Computed values

Task: estimate the transition-state theory on rev-vdW-DF2//r2SCAN+rVV10 result for (cyclopentadienyl)tris(dimethylamido)zirconium adsorbed on a full inhibitor layer of butanethiol (bound by BuSH + OH* → C4H9S* + H2O; 3.3 per nm²), less one molecule per cell, on a-HfO<sub>2</sub> slab with 6.7 surface OH per nm² (1.19 nm² periodic slab, gas held at 10 Pa) (remark: not checked against measurements; one patch of a glass that a learned potential made; with estimated vibrations).
Answer: lg θ<sub>eq</sub> for molecular adsorption at 250 °C, with no reactions considered -7.2

Q: What does r2SCAN+rVV10 give for tricarbonyl(2,3-dimethylbutadiene)ruthenium adsorbed on 4H-SiC(0001) with each outermost Si atom capped by a single OH (slab cell with a surface area of 0.98 nm²) (remark: on the hexagonally stacked one of this polytype's two terraces)?
A: The shortest distance from the molecule's O to the surface's H is 2.26 Å and the net charge of the adsorbed molecule by Bader charge analysis is 0.00 e.

Q: What does r2SCAN+rVV10 give for the reaction O-[C5H10F3Si]* + MoCl5 → O-MoCl4* + [C5H10F3Si]Cl at a full inhibitor layer of (dimethylamino)dimethyl(3,3,3-trifluoropropyl)silane (bound by SiMe2(C2H4CF3)(NMe2) + H* → SiC5H10F3* + C2H7N; 2.1 per nm²), less one molecule per cell, on a-SiO<sub>2</sub> slab with 4.1 surface OH per nm² (slab cell with a surface area of 1.45 nm²) (remark: not checked against measurements; one patch of a glass that a learned potential made; the slab has a lower form)?
A: The transition-state level, with the zero of energy at the separated reactants is 1.41 eV, the E<sub>a</sub> from the adsorbed state is 2.30 eV, the reaction energy with the products still adsorbed, referenced to the separated reactants is 0.27 eV and the ΔE, separated reactants → separated products is 0.10 eV.

Q: What does transition-state theory on rev-vdW-DF2//r2SCAN+rVV10 give for the reaction [C2H5O]* + Hf(NMe2)4 → NMe2* + [C2H5O]Hf(NMe2)3 (Hf(NMe2)4 = tetrakis(dimethylamido)hafnium) at a full inhibitor layer of ethanol (bound by EtOH → C2H5O* + ½ H2; 7.8 per nm²) on bare TaN(100), cubic phase, distorted (1.54 nm² periodic slab, gas held at 10 Pa) (remark: not checked against measurements; a structure isn't fully relaxed; a surface atom is drawn up, over an unknown barrier; from a constrained structure, not a true saddle; its electronic state is in doubt; the final products' energy is unknown; the ideal slab's distortion is peculiar to this cell; with estimated vibrations)?
A: The base-10 logarithm of the per-site net rate in s⁻¹ at 150 °C, assuming no competing reactions is -56.3, the base-10 logarithm of the per-site net rate in s⁻¹ at 250 °C, assuming no competing reactions is -47.2 and the base-10 logarithm of the per-site net rate in s⁻¹ at 350 °C, assuming no competing reactions is -41.0.

Task: estimate the transition-state theory on rev-vdW-DF2//r2SCAN+rVV10 result for the reaction MoO2Cl2 → MoOCl2* + O* at a full inhibitor layer of ethanol (bound by EtOH → C2H5O* + ½ H2; 6.7 per nm²), less one molecule per cell, on W(110) (clean surface) (1.48 nm² periodic slab, gas held at 10 Pa) (remark: not checked against measurements; from a constrained structure, not a true saddle; other bonds change too; the reference layer relaxed to a lower form; the top may be a constrained point on the way into the layer; the top of the way in, as none of the reaction's own was located; with estimated vibrations).
Answer: decadic logarithm of the reverse reaction rate constant, k in s⁻¹, at 400 °C -7.4

Q: What does transition-state theory on HSE06-D3(BJ)//r2SCAN+rVV10 give for the reaction Si-H* + MoCl5 → Si-Cl* + MoHCl4 at a full inhibitor layer of (dimethylamino)trimethylsilane (bound by SiMe3(NMe2) + H* → SiC3H9* + C2H7N; 3.4 per nm²), less one molecule per cell, on 2×1 reconstruction of Si(100) with one OH and one H coadsorbed on each dimer and OH at the same end of every dimer in a row (1.18 nm² periodic slab, gas held at 10 Pa) (remark: not checked against measurements; an unconfirmed saddle; its electronic state is in doubt; with estimated vibrations)?
A: The decadic logarithm of the reverse reaction rate constant, k in s⁻¹, at 400 °C is 2.2 and the decadic logarithm of the reaction probability per incident molecule at 400 °C is -7.2.

Task: estimate the transition-state theory on r2SCAN+rVV10 result for the reaction HfCl4 → HfCl3* + Cl* at a full inhibitor layer of octylphosphonic acid (bound by OctPO3H2 → PC8H18O3* + ½ H2; 5.7 per nm²) on Ru(0001) (clean surface) (1.57 nm² periodic slab, gas held at 10 Pa) (remark: not checked against measurements; from a constrained structure, not a true saddle; includes a rearrangement of the surface; the final products' energy is unknown; with estimated vibrations).
Answer: base-10 logarithm of the per-site net rate in s⁻¹ at 150 °C, assuming no competing reactions -37.4, base-10 logarithm of the per-site net rate in s⁻¹ at 250 °C, assuming no competing reactions -30.4 and base-10 logarithm of the per-site net rate in s⁻¹ at 350 °C, assuming no competing reactions -25.6

Q: What does transition-state theory on r2SCAN+rVV10 give for the reaction Ru(C5H5)(CO)2* + H2 → RuH(C5H5)(CO)2* + H* (with that H on an atom that held the fragment, and then RuC7H6O2 leaves to the gas) on a-Ta<sub>2</sub>O<sub>5</sub> (4.7 OH nm⁻²) holding the O-Ru(C<sub>5</sub>H<sub>5</sub>)(CO)<sub>2</sub>* left by the reaction of dicarbonyl(cyclopentadienyl)ethylruthenium with O-H*, which releases C<sub>2</sub>H<sub>6</sub> (1.27 nm² periodic slab, gas held at 10 Pa) (remark: not checked against measurements; one patch of a glass that a learned potential made; the slab has a lower form)?
A: The Arrhenius activation energy for reaction from the adsorbed state (250 °C) is 1.28 eV, the log10 of the pre-exponential factor for the reaction from the adsorbed state in s⁻¹ at 250 °C is 11.6, the common logarithm of the forward reaction rate coefficient (per second, from the adsorbed state) at 250 °C is -0.8, the decadic logarithm of the reverse reaction rate constant, k in s⁻¹, at 250 °C is -1.9, the E<sub>a</sub> for desorption of the gaseous product (Arrhenius, 250 °C) is 0.93 eV and the log10 of the attempt frequency for desorption of the volatile product in s⁻¹ at 250 °C is 18.7.

Task: estimate the optB88-vdW//r2SCAN+rVV10 result for tetrakis(ethylmethylamido)hafnium adsorbed on 0.50 ML O/Mo(110) in the (2×1) phase (3-fold hollow sites) (slab cell with a surface area of 1.12 nm²) (remark: not checked against measurements; crowded by its periodic images).
Answer: adsorption energy of the intact molecule, negative when bound -2.68 eV

Task: estimate the transition-state theory on rev-vdW-DF2//r2SCAN+rVV10 result for the reaction Ru(EtCp)2 → Ru(EtCp)* + EtCp* (Ru(EtCp)2 = bis(ethylcyclopentadienyl)ruthenium) at a full inhibitor layer of (dimethylamino)trimethylsilane (bound by SiMe3(NMe2) → SiC5H14N* + ½ H2; 1.9 per nm²), less one molecule per cell, on Ir(111) (clean surface) (1.59 nm² periodic slab, gas held at 10 Pa) (remark: not checked against measurements; from a constrained structure, not a true saddle; the product can fall back, so it assumes a further step that takes 1 s; with estimated vibrations).
Answer: base-10 logarithm of the per-site net rate in s⁻¹ at 150 °C, assuming no competing reactions 3.0, base-10 logarithm of the per-site net rate in s⁻¹ at 250 °C, assuming no competing reactions -0.4 and base-10 logarithm of the per-site net rate in s⁻¹ at 350 °C, assuming no competing reactions -2.6

Task: estimate the optB88-vdW//r2SCAN+rVV10 result for the reaction Mo(cht)(CO)3 → Mo(cht)(CO)2* + CO* (and then CO leaves to the gas; Mo(cht)(CO)3 = tricarbonyl(cycloheptatriene)molybdenum) at a full inhibitor layer of bis(dimethylamino)dimethylsilane (bound by SiMe2(NMe2)2 → SiC4H12N* + C2H6N*; 1.1 per nm²), less one molecule per cell, on pristine (100) surface of TiN (slab cell with a surface area of 1.78 nm²) (remark: not checked against measurements).
Answer: reaction energy with the products still adsorbed, referenced to the separated reactants -2.07 eV and ΔE, separated reactants → separated products -1.11 eV

Q: What does transition-state theory on optB88-vdW//r2SCAN+rVV10 give for the reaction O-H* + RuO4 → O-RuO3(OH)* on a-Al<sub>2</sub>O<sub>3</sub> slab with 7.2 surface OH per nm² (1.11 nm² periodic slab, gas held at 10 Pa) (remark: r2SCAN+rVV10 missed its lab check on sticking probabilities; includes a surface proton's move; one patch of a glass that a learned potential made; the slab has a lower form)?
A: The Arrhenius activation energy for reaction from the adsorbed state (250 °C) is 1.41 eV, the common logarithm of the forward reaction rate coefficient (per second, from the adsorbed state) at 250 °C is -1.7 and the log10(forward TOF / s⁻¹) at 250 °C, without the back reaction is -6.2.